First-principles data

Compound & Symmetry & Theory & Result \\
\hline
InNi$_{7}$O$_{12}$ & Im$\bar{3}$ & CHGNet 0.3.0 (machine-learned potential) & atomic volume 10 Å³/atom \\
CoNi$_{4}$Ag$_{3}$ & P4mm & v2-sregTM & DOS within ~0.2 eV of E$_{F}$ 0.871 states/eV per atom; spin polarization P close to the Fermi level -62.97 %; maximum site-projected spin moment 1.902 Bohr magnetons \\